Simulation summary

ScFeCo2Sb2 (No. 31), Pt_Fe defect, 1 in 4 by r²SCAN+rVV10 (remark: doubtful: it includes the strain energy of another functional's geometry) => substitution energy -0.01 eV
La2PtNi4Sb3 (C222), Cd substituting for Sb (5-fold site), 1 in 9 by r²SCAN+rVV10 => substitution energy 1.95 eV